Simulation summary

Sb substituting for Cd in defect chalcopyrite CdGa2S4 in I-4 (1 in 5) was studied in DFT-PBEsol, where its total magnetic moment per cell equals 1 μ_B and its maximum local spin moment equals 0.222 μ_B. The point defect V(Sb)^0 in Na3Sb in #63 (32-atom simulation cell, -1.2% equibiaxial strain parallel to (11-20)) was studied in DFT-PBEsol (remark: doubtful: the moment doesn't fit the electron count, so bands are partly filled on this k-mesh), where its total magnetic moment per cell equals 0.747 μ_B and its maximum local spin moment equals 0.011 μ_B. The point defect Hf(Ta) in Li5O5Ta in #12 (1 of 6 replaced) was studied in DFT-r2SCAN, where its total magnetic moment per cell equals 1 μ_B and its maximum local spin moment equals 0.173 μ_B. Within DFT-PBE, the point defect As(Te) in a sheet of Sb2Se2Te (x_As = 14.3%) (remark: doubtful: the moment doesn't fit the electron count, so bands are partly filled on this k-mesh) is found to have a total magnetic moment per cell of 0.732 μ_B and a maximum local spin moment of 0.030 μ_B. Within HSEsol, the point defect Hg(In) (site 1 of 7) in As6In7Sb in #160 (x_Hg = 14.3%) (remark: doubtful) is found to have a total magnetic moment per cell of 0.250 μ_B and a maximum local spin moment of 0.105 μ_B. The point defect Si(Ga) (site 2 of 5) in AlGa5N6 in #156 (x_Si = 20%) was studied in DFT-PBEsol (remark: doubtful), where its total magnetic moment per cell equals 0.331 μ_B and its maximum local spin moment equals 0.053 μ_B. The point defect Sn(Ga) (site 3 of 5) in AlGa5P6 in #156 (x_Sn = 20%) was studied in DFT-PBE (remark: doubtful: the moment doesn't fit the electron count, so bands are partly filled on this k-mesh), where its total magnetic moment per cell equals 0.654 μ_B and its maximum local spin moment equals 0.117 μ_B. Within DFT (LDA), Ga substituting for Sn (4-fold site) in SnSi2CGe2 in P3m1 (16.7% Ga) (remark: doubtful) is found to have a total magnetic moment per cell of 0.001 μ_B and a maximum local spin moment of 0.000 μ_B. Within TPSS, the point defect Fe(Al) in AlBN2 in #156 (-1.6% biaxial strain in the (0001) plane, 1/9 doping) is found to have a total magnetic moment per cell of 5 μ_B and a maximum local spin moment of 3.485 μ_B. The point defect Sr(Y) (7-fold site) in LaLuO6Y2 in #6 (1 of 6 replaced) was studied in DFT-r2SCAN, where its total magnetic moment per cell equals 1 μ_B and its maximum local spin moment equals 0.447 μ_B. A neutral Cl vacancy (site 1 of 2) in a sheet of Zr4N4Cl3Br (36-atom cell) was studied in DFT-PBE (remark: doubtful: the moment doesn't fit the electron count, so bands are partly filled on this k-mesh), where its total magnetic moment per cell equals 0.778 μ_B and its maximum local spin moment equals 0.255 μ_B. Within rev-vdW-DF2, the point defect Ge(Al) in AlGaIn2Te4 in #156 (1 of 4 replaced) (remark: doubtful: the moment doesn't fit the electron count, so bands are partly filled on this k-mesh) is found to have a total magnetic moment per cell of 0.557 μ_B and a maximum local spin moment of 0.081 μ_B.